Computed values

| Crystal | Case | Theory | Remark | Result |
|---|---|---|---|---|
| amorphous SiO2 with 2.1 OSiMe3 and 2.1 OH per nm² | surface O atom (bonded to 2 Si; 4.9 Å below the surface's top heavy atom; one of 17 alike) | PBEsol ΔSCF on r2SCAN+rVV10 geometries | its lab check passed, but had no case like this; one small patch, and a learned potential made the glass; the surface is metastable, as it has a lower form | O 1s XPS binding energy on the vacuum scale with single-line experimental calibration 537.45 eV; O 1s core-level shift with respect to the substrate line -0.09 eV |
| amorphous InGaZnO4 with 6.9 OH per nm² | O atom (bonded to C; accepting an H bond from O) of intact adsorbed CO2, coverage 0.86 per nm² | HSE06 ΔSCF on r2SCAN+rVV10 geometries | its lab check passed, but had no case like this; one small patch, and a learned potential made the glass; the surface is metastable, as it has a lower form; at best metastable, as a reacted form is lower; a bond of the surface opens | BE(O 1s) relative to E<sub>vac</sub> of the surface prior to adsorption (single-line experimental calibration) 536.17 eV; O 1s core-level shift with respect to the substrate line 1.63 eV |
| Si<sub>0.5</sub>Ge<sub>0.5</sub>(100)-(2×1):H with one H per dimer atom | O atom (in ClMoO2; bonded to Mo; one of 2 alike) of the adsorbed product of the step Si-H* + MoO2Cl2 → Si-MoO2Cl* + HCl, at a coverage of 0.82/nm² | r2SCAN ΔSCF on r2SCAN+rVV10 geometries | its lab check passed, but had no case like this; one random arrangement of the alloy; the product may have lower forms; less sure, as electrons probably drifted into a level that the hole pulls down | BE(O 1s) relative to E<sub>vac</sub> of the surface prior to adsorption (single-line experimental calibration) 535.07 eV |
| clean α-Al<sub>2</sub>O<sub>3</sub>(0001) surface | surface O atom (bonded to 5 Al; 2.2 Å below the adsorbate-free surface's top heavy atom; one of 2 alike) beside reacted InMe3 (split into CH3In (on O) and 2 × CH3 (on Al)), at a coverage of 0.73/nm² | r2SCAN ΔSCF on r2SCAN+rVV10 geometries | its lab check passed, but had no case like this; other products may be lower | BE(O 1s) relative to E<sub>vac</sub> of the surface prior to adsorption (single-line experimental calibration) 535.71 eV; O 1s core-level shift with respect to the substrate line 0.37 eV; O 1s initial-state shift vs. the substrate line 0.43 eV; core-hole screening contribution to the O 1s BE shift relative to the substrate signal -0.06 eV |